With optB88-vdW, we obtain for ZrTiO4 in Cmmm a volume of 11.8 Å³ per atom.